Calculated properties

PBEsol on HSE06 geometries run on α-quartz SiO2 (P3221), S on O's site next to Sn on Si's site, charge +1, spin 1/2, about C1 symmetry finished: net spin on all the O atoms = 0.28 electrons, net spin on all the S atoms = 0.72 electrons, net spin on all the Si atoms = 0.00 electrons, net spin on all the Sn atoms = 0.00 electrons
DD-PBE0 on HSE06 geometries run on diamond cubic elemental silicon (Fd3̄m), pair made of substitutional Se and an interstitial O atom (Se_Si–Oᵢ), charge +1, spin 1/2, about Cs symmetry (remark: probably depends on the cell's size) finished: net spin on all the O atoms = 0.01 electrons, net spin on all the Se atoms = 0.03 electrons, net spin on all the Si atoms = 0.96 electrons
PBEsol on HSE06 geometries run on cubic yttrium(III) oxide (Ia3̄), pair made of Zr at the Y position and a vacancy on the Y sublattice (ZrY–VY), charge -1, spin 1/2, on the Y site with 6 O at a mean 2.28 Å and the Y site with 6 O at a mean 2.28 Å, about C1 symmetry (remark: this charge is never the stable one) finished: net spin on all the O atoms = 1.02 electrons, net spin on all the Y atoms = -0.02 electrons, net spin on all the Zr atoms = 0.00 electrons
PBEsol on HSE06 geometries run on monoclinic zirconium oxide, Zn at the Zr position (ZnZr), charge -1, spin 1/2, about C1 symmetry (remark: this charge is never the stable one) finished: net spin on all the O atoms = 1.01 electrons, net spin on all the Zn atoms = 0.01 electrons, net spin on all the Zr atoms = -0.03 electrons